{"compound": "Hf2TaC3", "space_group": "P-3m1", "system": "neutral missing Hf atom (v_Hf), 24-atom simulation cell, with respect to the elemental phases", "method": "GGA-PBEsol", "defect formation energy [eV]": 8.19}